## Nb₅Ta₇ (Immm)
DFT-r2SCAN results
abs. cross section per particle volume (small sphere in water, 400–700 nm): 16 μm²/μm³
abs. cross section per particle volume (small sphere in water, 700–1350 nm): 4.1 μm²/μm³

## In₄IrMg (Pmma)
DFT-r2SCAN results
abs. cross section per particle volume (small sphere in water, 400–700 nm): 11 μm²/μm³
abs. cross section per particle volume (small sphere in water, 700–1350 nm): 3.5 μm²/μm³